First-principles data

w-AlN, silicon replacing aluminum neighboring titanium replacing aluminum, charge 0, spin 1, about C1 symmetry, nucleus: Al with 4 N at 1.83 to 1.90 Å, 3.16 Å from the atom with the most spin / PBEsol on HSE06 geometries / quadrupole coupling eQVzz/h of ²⁷Al -3.87 MHz / net spin on the atom (in its Voronoi cell) 0.014 electrons
alpha-Al2O3 (space group R-3c), Ge on Al's site next to Zr on Al's site, charge -1, spin 1/2, about C3 symmetry, nucleus: Al with 6 O at 1.85 to 1.98 Å, 4.75 Å from the atom with the most spin, mean of 3 alike / r2SCAN on HSE06 geometries / quadrupole coupling eQVzz/h of ²⁷Al 2.19 MHz / net spin on the atom (in its Voronoi cell) 0.001 electrons